DFT results

r2SCAN gives Eu3Zr(PO4)4 (space group Cm) a Eu-5d N(EF) per eV per Eu atom of 0.014, a Eu-4f N(EF) per eV per Eu atom of 4.45, a Zr-4d N(EF) per eV per Zr atom of 0.005, a P-3p N(EF) per eV per P atom of 0.003 and an O-2p N(EF) per eV per O atom of 0.023.